Calculated properties

Calculations on the reaction Si-O + HCl → Si-Cl + H-O of one molecule with one Si-O bond in Si<sub>27</sub>C<sub>18</sub>O<sub>45</sub>H<sub>54</sub> model of porous organosilicate glass (SiCOH) with two methyls for every three silicon atoms (attack at the Si of one SiO3C1 unit, 1.62 Å bond taken as typical, leaving O shared by 2 Si with a bridging angle of 141°) with r2SCAN+rVV10 (remark: not checked against measurements; the glass is a bond-switching model) yield a pre-reactive complex energy relative to the separated reactants (free molecule and empty glass) of -0.34 eV. Calculations on the reaction Si-CH3 + HBr → Si-Br + CH4 of one molecule with one Si-CH3 bond in amorphous hydrogenated silicon carbonitride (a-SiCN:H) containing 39 at.% hydrogen (Si<sub>36</sub>N<sub>22</sub>C<sub>28</sub>H<sub>54</sub> model) (one typical bond, r = 1.86 Å, θ(Si–C–X) = 110°/111°/112°, nearest neighbors of attacked Si: 2 N and 2 C, of leaving C: 3 H and 1 Si) with PBE0-D3(BJ) on r2SCAN+rVV10 geometries (remark: not checked against measurements; the glass is a bond-switching model) yield a pre-reactive complex energy relative to the separated reactants (free molecule and empty glass) of -0.33 eV. With r2SCAN+rVV10, we obtain for the reaction Si-C + H2 → Si-H + H-C of one molecule with one Si-C bond in amorphous SiOCN network in which 11% of the atoms are hydrogen (simulation cell Si<sub>40</sub>O<sub>40</sub>N<sub>18</sub>C<sub>10</sub>H<sub>14</sub>) (at one 1.99 Å bond picked for a low transition state, with the attacked Si bonded to 2 O, 1 N and 1 C, and the leaving C to 4 Si at angles of 101°, 109° and 119° to the bond) (remark: not checked against measurements; the glass is a bond-switching model) a pre-reactive complex energy relative to the separated reactants (free molecule and empty glass) of -0.14 eV. Calculations on the reaction Si-N + HF → Si-F + H-N of one molecule with one Si-N bond in Si<sub>44</sub>N<sub>62</sub>H<sub>26</sub> supercell representing amorphous SiN:H with 20 at% H (at one 1.86 Å bond selected for low product energy, attacked Si coordinated by 4 N, leaving N by 3 Si, Si–N–Si angles of 120° and 128° to the breaking bond) with r2SCAN on r2SCAN+rVV10 geometries (remark: not checked against measurements; the glass is a bond-switching model) yield a pre-reactive complex energy relative to the separated reactants (free molecule and empty glass) of 0.24 eV. With rev-vdW-DF2 on r2SCAN+rVV10 geometries, we obtain for the reaction B-N + H2O → B-OH + H-N of one molecule with one B-N bond in amorphous SiBCN network in which 8% of the atoms are hydrogen (simulation cell Si<sub>28</sub>B<sub>24</sub>N<sub>54</sub>C<sub>8</sub>H<sub>10</sub>) (attack at the B of one BN3 unit, 1.43 Å bond taken as typical, leaving N shared by 3 B at 111° and 123° to this bond) (remark: not checked against measurements; the glass is a bond-switching model; this glass's gap and easiest reactions may be those of defects) a pre-reactive complex energy relative to the separated reactants (free molecule and empty glass) of -0.66 eV. Calculations on the reaction Si-CH3 + H2O → Si-OH + CH4 of one molecule with one Si-CH3 bond in amorphous SiC:H with a hydrogen content of 42 at.% (simulation cell Si<sub>40</sub>C<sub>44</sub>H<sub>60</sub>) (at one 1.88 Å bond picked for a low transition state, with the attacked Si bonded to 2 C and 2 Si, and the leaving C to 3 H and 1 Si at angles of 108°, 109° and 114° to the bond) with r2SCAN on r2SCAN+rVV10 geometries (remark: not checked against measurements; the glass is a bond-switching model) yield a pre-reactive complex energy relative to the separated reactants (free molecule and empty glass) of 0.00 eV.